Crystal	Symmetry	Case	Method	Remark	Work function [eV]
RhPd4Ni4	I4/mmm	(110) face, 11.2 Å thick film	DFT (PBEsol)	-	5.07
MgCoGa2	-	(010) surface slab, thickness t ≈ 7 Å (ordered-cell indices), Sn substitution at the outermost Ga sites	TM	-	4.59
SrLa2Sn2	P4/mbm	(100) surface, 13.5 Å film	hybrid DFT (HSE06)	-	3.55
TiVO4	C2221	(110) face, 13.8 Å thick film	DFT (PBEsol)	-	5.14
Y3ScIn4	P4/mmm	(110) face, 10.3 Å thick film	DFT (PBEsol)	-	3.60
HfMoN2	Pnma	(010) surface, 4.5 Å film	DFT (r2SCAN)	-	3.89
RhPd3	I4/mmm	(100) face, 3.9 Å thick film	DFT (LDA)	-	5.34
WCuAl	P3112	(0001) face, 10.6 Å thick film	optB88-vdW	-	4.71
Zr4NbPd3	-	(110) surface slab, thickness of about 7 Å, with substitution of the outermost Pd by Ag	DFT (r2SCAN)	-	4.23
IrSn4	Ccce	(010) face, 5.7 Å thick film	hybrid DFT (HSE06)	-	4.24
SrAu2Ga2Sn	-	(11-20) surface slab, thickness of about 9 Å, with substitution of the outermost Au by Ag	hybrid DFT (HSE06)	-	3.76
IrCo6Ni5	Immm	(001) face, 15.7 Å thick film	DFT (LDA)	-	4.56
V2Ni3	Cmcm	(001) face, 4.1 Å thick film	DFT (r2SCAN)	doubtful	4.73
MoIr3Al2	P4/mmm	(101) face, 13.8 Å thick film	DFT (LDA)	-	4.55
Ag3In2Sn2	C2/m	(001) face, 9.6 Å thick film	rev-vdW-DF2	-	4.36
Y3Sc2	R-3m	(11-20) face, 3.4 Å thick film	hybrid DFT (HSE06)	-	3.01